Simulation summary

Compound, Space group, System, Method, Remark, Result
ordered Sc0.125Al0.875N, Cm, "Re_Sc defect, ordered phase of the alloy", r2SCAN with HSE06 band edges, the carriers may be the host's own; a charge may not be stable, most positive thermodynamically stable charge state 4 e
one N atom replacing one O atom in amorphous In-Ga-Zn oxide (In:Ga:Zn atomic ratio 4:2:3), -, "Fermi level at the conduction band edge, reference states ½N2 and ½O2, oxygen site with original nearest neighbors Zn (2.08 Å) and In (2.11, 2.18, 2.21 Å)", r²SCAN, "a learned potential made the glass; not checked against measurements, and a related check on crystals missed; a single hole may be bound too weakly; one site in one model", E_f (q = 0) 4.85 eV
the reaction Mo(C6H6)(CO)3* + O* → Mo(C6H6)(CO)2* + CO2* on Mo(110), -, -, harmonic transition-state theory on r2SCAN+rVV10//rev-vdW-DF2, the same calculation in rev-vdW-DF2 missed its lab check on barriers, base-10 logarithm of the per-site forward rate constant in s⁻¹ at 200 °C and unit coverages -12.6; base-10 logarithm of the per-site forward rate constant in s⁻¹ at 300 °C and unit coverages -8.0; base-10 logarithm of the per-site forward rate constant in s⁻¹ at 400 °C and unit coverages -4.8; base-10 logarithm of the per-site reverse rate constant in s⁻¹ at 300 °C and unit coverages 2.5
"attack of HF2⁻, accompanied by NH4⁺, that cleaves the Si–O bond of Si(OH)3-OSi(OH)3 (a molecular model of SiO2) in water", -, "reactants plus 3 explicit H2O, preformed etchant complex conc. 1 M, associative mechanism, alt. to lowest path found", PBE0-D3(BJ)/SMD//B3LYP-D4, this method missed its lab check, Δ‡G at 25 °C (greatest increase from the reactants or any preceding local minimum) 50.7 kJ/mol
"substrate-free Hf0.5Zr0.5O2 film with a thickness of 5 cation layers, cut parallel to the (111) plane of the polar Pca21 crystal", -, "polar c axis, alternating Hf/Zr planes, F⁻ and H⁺ added to the positive and negative faces respectively, 1 of each per 45 Å² surface cell", PBEsol on r2SCAN+rVV10 geometries, not checked against measurements; sensitive to the arrangement of H, vacuum level on the side the polarization points toward minus that on the opposite side 1.13 eV
polar o-phase (Pca21) HfO2 (111) layer between two grounded Si-terminated CoSi2 (111) contacts, -, "monodomain ferroelectric 6 cation layers thick, CoSi2 (CaF2 structure) constrained to its in-plane lattice, abrupt interfaces, polarization with respect to Fm-3m fluorite", LDA on r2SCAN+rVV10 geometries, the same calculation in HSE06 missed its lab check; the electrode is strained by up to 5.3%, electron injection barrier at the electrode from which the polarization points away 1.39 eV; φBn at the interface where P points from the film into the electrode 1.66 eV; hole barrier height for polarization directed away from the interface 2.91 eV; φBp at the interface where P points from the film into the electrode 2.64 eV
TiO2 (amorphous), -, "reaction Ti-O + H2 → Ti-H + H-O of one molecule with one Ti-O bond, one typical site: 2.22 Å bond, attacked Ti with 6 O neighbors, leaving O with 4 Ti neighbors, angles to the bond 101°, 109° and 141°", transition-state theory on r2SCAN+rVV10, not checked against measurements; a learned potential made the glass; other bonds change too; reducing the cations instead may be far more favourable; no tunnelling or back reaction, "log₁₀ A (pre-exponential factor A in s⁻¹, with zero-point correction, 25 °C) 13.1; log₁₀ A (pre-exponential factor A in s⁻¹, with zero-point correction, 400 °C) 12.7; log₁₀ A (pre-exponential factor A in s⁻¹, with zero-point correction, 900 °C) 12.5"
amorphous HfO2 surface bearing 6.7 OH per square nanometre, -, "etch step *Hf + *OH + HBr(g) → *Hf-Br + H2O(g) (HBr turning OH into H2O), lateral cell area of 1.19 nm²", r2SCAN+rVV10, one patch of a glass that a learned potential made, zero-point correction to the adsorption energy before reaction 0.03 eV; ZPVE correction to ΔE_rxn (separated products relative to separated reactants) 0.05 eV
Σ17 (223) symmetric tilt GB about [1-10] in CsCl-type RuAl, -, -, r²SCAN, -, "largest interstitial void radius, measured to the nearest nucleus 2.16 angstrom"
2×1-reconstructed clean Si(001), -, "reaction SiH3CH3(g) → SiH2CH3* + H* (dissociative adsorption; SiH2CH3 goes to the Ge atom and H to the Si atom) at neighbouring atoms of two dimers in one row (bare Si and bare Ge), 2.36 nm² slab cell", r2SCAN+rVV10, "this method missed its lab check on barriers; a state with two lone dangling bonds may have a lower, spin-polarized form", energy barrier measured from the adsorbed state 0.54 eV; ΔETS with reactants at infinite separation as reference -0.03 eV; energy barrier of the reverse step 1.92 eV
a-InGaZnO4, -, "H atom (neighbours Ga at 1.56 Å (which has 3 O); nearest O at 2.45 and 2.49 Å) at an O vacancy holding two H (charge +1; as one H on metal and a hydroxyl; the missing O was bonded to 1 In and 2 Ga; nearest metals Ga at 2.0 Å, Ga at 2.2 Å, In at 2.3 Å, Zn at 2.9 Å and Zn at 3.0 Å)", HSE06 on r2SCAN geometries, a learned potential made the glass; it may ionize in a larger cell; this form is never the stable one in HSE06, s contribution to the local spin moment in the PAW sphere 0.006 electrons
tetragonal (P42/nmc) HfO2 doped with 12.5 at.% Ce (cation basis), -, "relaxed lattice parameters and positions (zero stress), one Hf28Ce4O64 SQS, no configurational averaging", GGA-PBEsol, "the same calculation in r2SCAN+rVV10 missed its lab check; the tetragonal cell is distorted, and is tetragonal only on average", total energy difference with respect to the polar Pca2_1 polymorph 35.0 meV per formula unit